First-principles data

crystal & symmetry & case & method & result \\
\hline
dissociation of adsorbed cyclo[CH₂CH₂CH₂CH₂CH] into cyclo[CH₂CH₂CH₂CHCH]* and H* on Co/Si-terminated CoSi₂(110) & - & - & rev-vdW-DF2 & C-H distance in the transition state (breaking bond) 1.55 Å; magnitude of the transition state's imaginary frequency (rigid slab) 728 cm-1; net Bader charge on the adsorbate in the transition state -0.26 e; zero-point correction to the forward barrier -0.12 eV \\
beta-Ga2O3 & C2/m & Zn on Ga's site, charge 0, spin 1/2, on the Ga site with 4 O at a mean 1.84 Å, about Cs symmetry, nucleus: Ga with 4 O at 1.83 to 1.87 Å, 4.43 Å from the atom with the most spin, mean of 2 alike & r2SCAN on HSE06 geometries & quadrupole coupling eQVzz/h of ⁶⁹Ga -14.7 MHz; net spin on the atom (in its Voronoi cell) 0.000 electrons \\